NaGeSb [R3m] by N12 (remark: without LO-TO splitting) -> ω_max(Γ) 218 cm⁻¹
AlAu6Pd [I4/mmm] by r2SCAN meta-GGA -> average DOS within approximately ±0.2 eV of the Fermi level 0.282 states/eV per atom